Calculated properties

- unsupported (100) nanosheet comprising 4 cationic layers of orthorhombic Pca21-ZrO<sub>2</sub>, polar c axis, 2 O replaced with F (2 F per O) on each face of a 26 Å² surface cell: HSE06 on r2SCAN+rVV10 geometries (remark: not checked against measurements; the k-mesh can miss a band edge) IP (average of both sides) 10.45 eV, EA (average of both surfaces) 4.67 eV, computed energy band gap (counting any surface states) 5.78 eV
- unsupported (101) nanosheet comprising 8 cationic layers of orthorhombic Pca21-HfO<sub>2</sub>, polar axis along c, 3 NH<sub>3</sub> adsorbed on each surface per 36 Å² cell: r2SCAN+rVV10 (remark: not checked against measurements; it may have no barrier to the lower form; some molecules are loosely bound and turn easily; sensitive to the arrangement of H; only metastable; the k-mesh can miss a band edge) ionization energy I at the face with positive polarization charge 2.69 eV, ionization potential (IP) of the negative polar face 5.19 eV, electron affinity of the positive polar surface 0.93 eV, electron affinity of the negative polar surface 3.43 eV, computed energy band gap (counting any surface states) 1.76 eV
- vacuum-separated Hf<sub>0.5</sub>Zr<sub>0.5</sub>O<sub>2</sub> (001) slab containing 5 cation layers and constructed from the monoclinic structure (space group P21/c), Hf planes alternating with Zr planes, no capping or adsorbates: HSE06 on r2SCAN+rVV10 geometries (remark: not checked against measurements; the k-mesh can miss a band edge) ionisation potential referenced to the higher of the two faces' vacuum levels 8.03 eV, ionization energy of the surface with the lower vacuum level 7.98 eV, electron affinity (EA) at the higher-vacuum-level face 3.02 eV, electron affinity E<sub>ea</sub> of the termination with the lower vacuum energy 2.96 eV, computed energy band gap (counting any surface states) 5.01 eV
- a free-standing (001) film of 6 cation layers cut from brookite (Pbca) TiO2, indexed on a 9.2 × 5.4 × 5.1 Å cell, with 2 NH3 taken up on each face per 50 Å² cell: r2SCAN+rVV10 (remark: the same calculation in HSE06 missed its lab check; sensitive to the arrangement of H; the k-mesh can miss a band edge) E<sub>vac</sub> − E<sub>VBM</sub>(bulk) averaged over both surfaces 6.16 eV
- 5-cation-layer free-standing (11-20) slab of hexagonal wurtzite AlN (P63mc), pristine surface: one-shot HSE06 on r2SCAN+rVV10 orbitals and geometries (remark: this method missed its lab check; the k-mesh can miss a band edge) E<sub>vac</sub> − E<sub>VBM</sub>(bulk) averaged over both surfaces 6.93 eV